Simulation summary

HSE06 run on RePt3O6 (space group Cmmm) finished: calculated energy gap = 0.00 eV
HSE06 run on monoclinic Pb5S2Se2Te (space group C2/m, no. 12) finished: calculated energy gap = 0.86 eV
r2SCAN run on tetragonal Pb2AuNi9 (space group P4/mmm, no. 123) finished: calculated energy gap = 0.00 eV
PBEsol0 run on monoclinic TlK2CsCl4 (space group P2/m, no. 10), (010)-plane biaxial strain: +0.5% finished: calculated energy gap = 5.59 eV
HSEsol+SOC run on monoclinic C4H8N12S6 (space group P2_1/c, no. 14) finished: calculated energy gap = 1.07 eV
HSE06 run on monoclinic CdMgCa2Sr2P4 (space group Cm, no. 8), uniaxial [100] strain of +1% finished: calculated energy gap = 1.83 eV
r2SCAN run on orthorhombic SnFe3Y3 (space group Cmcm, no. 63) finished: calculated energy gap = 0.00 eV
r2SCAN+rVV10 run on cubic C4H12Br4FeAs (space group F-43m, no. 216), under an applied pressure of 2 GPa finished: calculated energy gap = 1.64 eV